Simulation summary

RuTiS₃ in P6₃22 | r²SCAN+rVV10 | formation energy per atom -1.04 eV per atom
Mn₂WB₂C in Cmmm | r2SCAN | formation energy per atom -0.28 eV per atom
RhOF in P2₁/c | r2SCAN | formation energy per atom -1.26 eV per atom
ZrTaCo2 in Pmmn | PBEsol | formation energy per atom -0.30 eV per atom